DFT results

## tetragonal AgGaAl<sub>5</sub> in P4/mmm
MACE-MPA-0 (machine-learned potential) results
shear modulus (Hill average): 14.86 GPa
Young's modulus (Hill average): 41.67 GPa
elastic constant C11: 89.92 GPa
elastic constant C12: 60.82 GPa
elastic constant C13: 60.27 GPa
elastic constant C33: 93.60 GPa

## N2Se3O in Cc
DFT (LDA) results
remark: doubtful
hole mass (harmonic mean over directions): 3.102 m_e

## rhombohedral InGaSSe in R3m, (0001) plane strained biaxially by -3%
vdW-DF3-opt1 results
energy relative to the unstrained cell: 15.49 meV/atom
mean in-plane stress, positive in tension: -3.360 GPa

## Zr4NiSi in I422
DFT-PBEsol results
resistivity times mean free path, ρλ (in the basal plane): 16.13 10⁻¹⁶ Ω m²
resistivity times mean free path, ρλ (along c): 11.07 10⁻¹⁶ Ω m²
Poisson's ratio (Hill average): 0.406
longitudinal speed of sound in a polycrystal: 4.770 km/s
transverse speed of sound in a polycrystal: 1.898 km/s
elastic Debye temperature: 243.2 K

## monoclinic Be<sub>2</sub>SnGeBi<sub>2</sub>As<sub>2</sub> in C2
r2SCAN+rVV10 results
calculated band gap: 0.00 eV

## Br1 I1 O1 Sr2 in Ima2
DFT-HSE06 results
calculated band gap: 4.70 eV

## orthorhombic In<sub>5</sub>PAs<sub>2</sub>Sb<sub>2</sub> in Imm2, +1.2% shear, axes [100] and [001]
SCAN0 results
calculated smallest direct gap: 0.895 eV

## tetragonal Y<sub>2</sub>SnAlC in P4/mmm
DFT-HSE06 results
remark: without LO-TO splitting
top optical phonon: 695 cm⁻¹

## rhombohedral Ti<sub>2</sub>InN in R3m, in the unit cell of Hf<sub>2</sub>InN
DFT-r2SCAN results
lowest optical phonon at the zone centre (negative if imaginary): 62.89 cm⁻¹

## Sc3As2S in Immm, -1% biaxial strain in the (100) plane
DFT-r2SCAN results
energy relative to the unstrained cell: 2.507 meV/atom
mean in-plane stress, positive in tension: -2.085 GPa

## orthorhombic Ti<sub>3</sub>WN<sub>2</sub> in Imma
DFT-PBEsol results
lowest optical phonon at the zone centre (negative if imaginary): -51.76 cm⁻¹

## MgZnTe2 in P-4m2, 2 + 2 superlattice
DD-RSH-CAM results
calculated band gap: 3.08 eV

## orthorhombic Hf<sub>5</sub>Au in Cmmm
DFT-r2SCAN results
energy of formation: -0.11 eV per atom

## tetragonal RbF<sub>2</sub> in I4/mmm, uniaxial [100] strain of +2%
DFT-r2SCAN results
volume: 18.8 Å³ per atom

## monoclinic Cs<sub>2</sub>PuBr<sub>5</sub>Cl in Cm
DFT-PBEsol results
remark: doubtful: the gap is so narrow that the bands may be inverted
hole mass (harmonic mean over directions): 3.631 m_e

## cubic MgBe<sub>3</sub>Se<sub>4</sub> in P-43m
DFT-PBEsol results
bulk modulus: 69 GPa

## rhombohedral LiScPb<sub>2</sub>O<sub>6</sub> in R3
DFT-r2SCAN results
remark: doubtful
hole mass (harmonic mean over directions): 2.767 m_e

## orthorhombic InAl<sub>2</sub>NP<sub>2</sub> in Imm2
LAK results
mean electron mass: 0.22 electron masses

## hexagonal Hf<sub>2</sub>GeN in P6<sub>3</sub>/mmc, biaxially strained by +2.4% in the (0001) plane, cell otherwise fixed
DFT-PBEsol results
remark: without LO-TO splitting
top optical phonon: 506 cm⁻¹

## orthorhombic Nb<sub>11</sub>Ru in Immm
DFT-r2SCAN results
lowest optical phonon at the zone centre (negative if imaginary): 112.6 cm⁻¹

## cubic TiNb<sub>2</sub>V in F-43m
DFT-HSE06 results
lowest optical phonon at the zone centre (negative if imaginary): -54.89 cm⁻¹

## CsNa2Bi in Fm-3m
SOGGA results
volume: 33.2 Å³ per atom

## fluorite-type platinum dialuminide in Fm-3m, uniaxial [001] strain of -3.6%
HSE12s results
remark: without LO-TO splitting
top optical phonon: 334 cm⁻¹

## monoclinic InAl<sub>2</sub>GaO<sub>6</sub> in Cm
DFT-PBEsol results
mean electronic relative permittivity: 3.772
long-wavelength refractive index (mean over directions): 1.942